Simulation summary

Ca₇TiIr₁₆O₄₈ (C2/m, #12) by r2SCAN => G 51 GPa, elastic modulus (E) 136 GPa